Crystal	Theory	Remark	Log10 of the rate of crossing the barrier through the sheet in s⁻¹ (per opening, from the gas at 1 bar, 25 °C)	Log10 of the rate of crossing the barrier through the sheet in s⁻¹ (per opening, from the gas at 1 bar, 400 °C)
single HCl molecule on suspended graphene with one H-terminated nanopore (ten atoms of two adjacent rings missing, one H on each of 8 rim atoms)	transition-state theory on rev-vdW-DF2 on r2SCAN+rVV10 geometries	not checked against measurements; rough, by a factor of ten or more; no tunnelling	2.8	4.5
one N2 molecule on free-standing monolayer h-BN with a triangular nine-atom hole (six B and three N) whose 9 rim atoms each carry one H	transition-state theory on rev-vdW-DF2 on r2SCAN+rVV10 geometries	not checked against measurements; a lower path may be missing; rough, by a factor of ten or more; no tunnelling	4.9	6.1